Calculated properties

With r2SCAN meta-GGA, we obtain for tetragonal Ga7 N2 P5 (space group I-4m2) (+2.25% [001] uniaxial strain) an electron effective mass of 0.11 electron masses.

With r2SCAN meta-GGA, we obtain for orthorhombic Cu1 Mo1 (space group Pnma) a theoretical band gap of 0.00 eV.

With MACE-MPA-0 (machine-learned potential), we obtain for monoclinic Cd3 Hg2 Se2 Te3 (space group Cm) ((001) plane strained biaxially by +1.6%) an energy relative to the unstrained cell of 3.776 meV/atom and a mean in-plane stress, positive in tension of 1.083 GPa.

Calculations on monoclinic Cs2 F1 N2 (space group C2/m) with r2SCAN+rVV10 yield a volume of 25.0 Å³ per atom.